Calculated properties

## V_C near the SiO2/4H-SiC(1-100) interface, at a depth of 2.0 Å in the 4H-SiC from interface 1, site bound to 4 Si
DFT (r2SCAN) results
remark: one site in one model; the defect moves or rebonds away from this site; includes a wider rearrangement of the stack; the same calculation in HSE06 missed its lab check
ε(+2/+1) − E_VBM, 4H-SiC: 1.07 eV